Simulation summary

Q: What does r²SCAN+D3(BJ) give for a neutral vacancy on the Pt sublattice (V_Pt) (site 1 of 3) in SnPt3S2Se6 (P3m1) (36-atom cell, from the pure elements)?
A: The formation energy E_f is 4.21 eV.

Q: What does SevenNet-0 (machine-learned potential) give for a neutral H interstitial in PtTe2 (P-3m1) (27-atom cell, Pt-rich)?
A: The formation energy E_f is 0.62 eV.

Q: What does SevenNet-0 (machine-learned potential) give for Li2BiNbO6 (C2/m)?
A: The formation energy per atom is -1.83 eV per atom.

Q: What does PET-OMat-S (machine-learned potential) give for In2GaSb3 (Imm2)?
A: The Debye temperature (elastic) is 193.5 K.